With DFT-PBE, we obtain for ZnSnCSe (space group #24) (under uniaxial strain of -1.5% in the [010] direction) an a-axis length of 5.282 angstrom, a unit cell dimension b of 5.246 angstrom, a c-axis length of 11.44 angstrom, a crystallographic density D_x of 5.763 g/cm3, an avg. NN distance r_NN of 2.231 angstrom and a min. C–1NN distance of 2.055 angstrom.
With DFT-r2SCAN, we obtain for CsCl-type MnZn (+1.6% biaxial strain in (001), no Poisson relaxation) an electronic density of states near the Fermi level (within about 0.4 eV) of 0.394 states/eV per atom, a largest on-site spin moment of 3.895 μ_B, an E_strain of 4.008 meV atom⁻¹ and an average in-plane stress (σ_xx + σ_yy)/2 (tensile > 0) of 2.801 GPa. Measurements on unstrained Mn0.50Zn0.50 (alloy, β1, CsCl type, Pm-3m) find an ordered moment of 3.4 μB (for Mn, canted, total Mn moment, neutron diffraction).
Calculations on SrLa2Cr2O7 (space group #139) with DFT-r2SCAN yield a largest on-site spin moment of 2.750 μ_B.
Calculations on rutile (TiO2) (-0.5% biaxial strain parallel to (001)) with GFN1-xTB (tight binding) yield an E_strain of 0.361 meV atom⁻¹ and an average in-plane stress (σ_xx + σ_yy)/2 (tensile > 0) of -1.257 GPa.
Calculations on FeZn5O6 (space group #8) with DFT-PBE (remark: doubtful) yield an electronic density of states near the Fermi level (within about 0.4 eV) of 0.245 states/eV per atom and a spin polarisation near the Fermi level of -87.06 %.
With PBE0, we obtain for HfSiC2 (space group R3m) a theoretical E_gap of 2.68 eV.
With DFT-r2SCAN, we obtain for Ti4S2Se3Te3 (space group P3m1) (remark: doubtful: it includes the strain energy of another functional's geometry) a ΔE_f of -1.05 eV atom⁻¹.
Calculations on Sr2CuFe2O5 (space group #71) with PBE+U yield an a-axis length of 3.400 angstrom, a unit cell dimension b of 4.246 angstrom and a c-axis length of 18.50 angstrom.